DFT results

## amorphous-phase InGaZnO4, O atom (bonded to 1 In, 1 Ga and 2 Zn; 3.69 Å from the defect) at an O vacancy (charge +2; the missing O was bonded to 1 Ga and 2 Zn; nearest metals Zn at 2.6 Å, Zn at 2.8 Å, Zn at 2.9 Å, Ga at 2.9 Å and Ga at 3.5 Å)
HSE06 on r2SCAN geometries results
remark: such values missed their lab check; a learned potential made the glass
electric quadrupole coupling constant C_Q of the O-17 nucleus: 3.84 MHz